Computed values

With r2SCAN, we obtain for a Ti atom occupying a Sc lattice site in RuSc2LiO6 (P21/c) (sublattice concentration 1/8) (remark: not the ground state) a lattice parameter along the a axis of 4.995 Å, a b-axis length of 5.273 Å, a c of 9.101 Å, an avg. dopant–NN distance (6 neighbors) of 2.027 Å and a change in cell volume per atom of -0.186 %.
Calculations on Cu2LiNaRb2As2 (Pm) with AM05 (remark: doubtful: it includes the strain energy of another functional's geometry) yield an E_form of -0.3 eV/atom.
Calculations on a neutral vanadium antisite on the Ta site (site 2 of 2) in V3NbTa2N6 (P-6) (36-atom host supercell, chemical potentials taken from the elemental phases) with r2SCAN yield a ΔEf of 0.7 eV.
With r2SCAN, we obtain for IrTaCa(100) surface (P4/nmm) (4.5 Å thin film) a work function φ of 2.6 eV.
With HSE06, we obtain for NiAs-type TiS a density of electronic states g(E) within roughly 0.4 eV on either side of the Fermi level of 0.412 states/eV per atom.
Calculations on a neutral vacant Ba site (site 3 of 3) in Nb4Ba3KO12 (P4/mmm) (simulation box of 40 atoms) with r2SCAN+SOC yield a density of electronic states g(E) within roughly 0.4 eV on either side of the Fermi level of 0.193 states/eV per atom.
Calculations on a neutral vacant Co site (next to 8 Co and 4 Fe) in PtCo2Fe (P4mm) (simulation box of 32 atoms) with PBEsol yield a density of electronic states g(E) within roughly 0.4 eV on either side of the Fermi level of 1.028 states/eV per atom, a spin polarisation near the Fermi level of -48.35 %, a total magnetization of the cell of 49.46 μB and a maximum site-projected spin moment of 2.800 μB.
With rVV10, we obtain for neutral interstitial Br in La2GeBr2 (P-3m1) (35-atom host supercell, chemical potentials taken from the elemental phases) a ΔEf of -0.9 eV.
Calculations on a neutral vacant Ba site in PdBa2Se (R-3m) (simulation box of 28 atoms) with r2SCAN yield a maximum site-projected spin moment of 0.195 μB.
Calculations on the (101) surface of LaSc5Zn4 (P4/mmm) (6.5 Å film) with LDA (remark: doubtful: it includes the strain energy of another functional's geometry) yield a surface energy of 1.5 J m-2.
Calculations on AcScTeO6 (P312) with LDA yield a mh* (harmonic average over directions) of 1.527 m_e.
Calculations on RuCaAsF(100) surface (P4/nmm) (6.0 Å thin film) with PET-MAD-S 1.6 (machine-learned potential) yield a surface energy of 1.4 J m-2.
With r2SCAN+rVV10, we obtain for a neutral In vacancy (site 2 of 7) in In7GaPAs7 (P1) (32-atom cell, from the pure elements) (remark: doubtful: it includes the strain energy of another functional's geometry) a ΔEf of 3.7 eV.
Calculations on a Mo atom occupying a vanadium lattice site in Cu3Pd4V (Pmma) (sublattice concentration 1/4) with r2SCAN yield a spin polarisation near the Fermi level of 24.16 % and a maximum site-projected spin moment of 1.704 μB.
With SOGGA, we obtain for La3CaTe4 (P63/mmc) a density of electronic states g(E) within roughly 0.4 eV on either side of the Fermi level of 0.591 states/eV per atom.
With LDA, we obtain for a P atom occupying a S lattice site (site 3 of 3) in Sn2ZrS3Se3 (P3m1) (sublattice concentration 1/12) (remark: doubtful: it includes the strain energy of another functional's geometry) a ΔE_sub of 2.0 eV.
Calculations on the (110) surface of Ti3Nb2Ru5 (P4/mmm) (6.5 Å film) with PBEsol yield a work function φ of 4.6 eV.
Calculations on TiHf3As4 (P3m1) with PET-OMat-S (machine-learned potential) (remark: without LO-TO splitting) yield a highest-frequency Γ mode without LO–TO splitting of 270 1/cm.
Calculations on a (11-20)-oriented film of YbKS2 (~8 Å thick, outermost K replaced by Rb) with PBEsol yield a work function φ of 4.4 eV.
With HSE06, we obtain for an As atom occupying a Se lattice site in HgCd3S3Se (Amm2) (sublattice concentration 1/4) (remark: doubtful: a missing or small moment may come from starting with too little spin, or none) a calculated highest occupied to lowest unoccupied eigenvalue gap of 0.000 eV.
With MACE-MPA-0 (machine-learned potential), we obtain for MnMgGe(100) surface (P4/nmm) (5.7 Å thin film) a surface energy of 1.1 J m-2.
Calculations on Hf2InSc2N5 (C2/m) with mTASK yield a density of electronic states g(E) within roughly 0.4 eV on either side of the Fermi level of 0.204 states/eV per atom.
Calculations on CsPSSe2(110) surface (Immm) (22.7 Å thin film) with HSE06 yield a surface energy of 0.1 J m-2.
With HSE06, we obtain for Cd2Hg (I4/mmm) a calculated band gap of 0.0 eV.